Calculated properties

Compound & Symmetry & Method & Result \\
\hline
Pd5InP & P4/mmm & r2SCAN & ΔH$_{f}$ -0.6 eV per atom \\
InSbS$_{2}$ & R$\bar{3}$m & r2SCAN+rVV10 & In 5s PDOS per atom integrated over occupied states 0.9; occupied In 5s band centre relative to E$_{F}$ -7.10 eV; In 5p PDOS per atom integrated over occupied states 1.6; Sb 5s PDOS per atom integrated over occupied states 1.9; occupied Sb 5s band centre relative to E$_{F}$ -8.67 eV; Sb 5p PDOS per atom integrated over occupied states 2.8 \\
La8Ga2Ti2O19 & Pm & r2SCAN & effective mass of electrons along the crystallographic b axis 1.8 m_0; effective electron mass at 4° to the c direction 3.7 m_0; electron effective mass m* along a direction tilted 4° from the reciprocal axis a* 4.8 m_0 \\
LiCoAlF$_{6}$ & P4$_{2}$nm & HSE06 & computed VBM–CBM gap 5.3 eV \\